Computed values

With HISS, we obtain for a V_O defect decorated with H and F in the vicinity of the a-SiO2-on-a-InGaZnO4 interface (structural model 2) (in the amorphous InGaZnO4, 3.2 Å away from interface 1) (remark: one site in one model; a nearby site is lower; a lower state of another sort isn't counted; a lower structure may be missing; not checked against measurements) a defect passivation energy versus isolated H2 and F2 molecules, negative if exothermic, EF at mid-gap of amorphous InGaZnO4 of -5.51 eV and a passivation reaction energy (negative if exothermic) from HF (Fermi level at mid-gap of amorphous InGaZnO4) of -2.47 eV.